1. CaTm5MgS8 (Immm): r2SCAN, for the best-conducting or the mean polarisation Epl of the lowest plasmon mode (best-conducting or average polarization) 1.86 eV
2. uranium manganese carbide (U2Mn2C3) (C2/m, monoclinic): r2SCAN, for the best-conducting or the mean polarisation (remark: above a zero of ε1 at 3.47 eV that is too damped to count) Epl of the lowest plasmon mode (best-conducting or average polarization) 17.03 eV